Computed values

crystal & system & functional & remark & dissociation energy at 0 K [eV] \\
\hline
gas-phase dissociation HfCpF⁻ → HfF + Cp⁻ & - & ωB97M-V//ωB97X-D3(BJ) & not checked against measurements & 3.01 \\
gas-phase dissociation HfCl2(OtBu)⁻ → HfCl2 + OtBu⁻ & - & ωB97M-V//ωB97X-D3(BJ) & not checked against measurements & 4.41 \\
fragmentation pathway [MgClBr]⁺ → MgCl + [Br]⁺ (gas phase) & - & ωB97M-V//ωB97X-D3(BJ) & not checked against measurements & 5.15 \\
gas-phase dissociation YH(OMe)2⁺ (rearranged) → YH(OMe) + OCH3⁺ (rearranged) & - & ωB97M-V//ωB97X-D3(BJ) & not checked against measurements & 4.72 \\
SbO2Cl⁺ → SbOCl⁺ + O (gas phase) & - & ωB97M-V//ωB97X-D3(BJ) & not checked against measurements; unsure, as CCSD(T) disagrees & 1.04 \\
the gas-phase dissociation GeCl3(OMe)⁻ → GeCl3⁻ + OCH3 & - & ωB97M-V//ωB97X-D3(BJ) & not checked against measurements & 1.33 \\
MoBr2(CO)3⁺ → MoBr(CO)3⁺ + Br (gas phase) & - & ωB97M-V//ωB97X-D3(BJ) & not checked against measurements; far from the other functionals & 2.58 \\
the gas-phase dissociation AsHF⁻ → AsF + H⁻ & - & ωB97M-V//ωB97X-D3(BJ) & not checked against measurements & 3.23 \\
the gas-phase dissociation Ni(EtCp)H⁺ → Ni(EtCp)⁺ + H & - & ωB97M-V//ωB97X-D3(BJ) & not checked against measurements; a ground state's spin is unsure & 1.91 \\
gas-phase dissociation InEtCl2⁺ → InCl2⁺ + C2H5 & - & ωB97M-V//ωB97X-D3(BJ) & not checked against measurements & 1.28 \\
gas-phase reaction TiF4(AsH3)⁻ → TiF4⁻ + AsH3 & - & ωB97M-V//ωB97X-D3(BJ) & not checked against measurements & 0.16 \\
loss of I⁻ from gaseous MoI2⁻ to give MoI & - & ωB97M-V//ωB97X-D3(BJ) & not checked against measurements & 2.44 \\
gas-phase dissociation CH2=NH⁺ → CH2⁺ + NH & parent molecule: methanimine & ωB97M-V//ωB97X-D3(BJ) & not checked against measurements & 7.20 \\
gas-phase reaction BCl(OH)⁻ (weakly bound complex) → BCl⁻ + OH & - & ωB97M-V//ωB97X-D3(BJ) & not checked against measurements & 6.73 \\
gas-phase dissociation Nb(NtBu)Br3⁺ → Nb(NtBu)Br2 + Br⁺ & - & ωB97M-V//ωB97X-D3(BJ) & not checked against measurements & 6.21 \\
the gas-phase dissociation WCl5⁻ → WCl4⁻ + Cl & - & ωB97M-V//ωB97X-D3(BJ) & not checked against measurements & 3.92 \\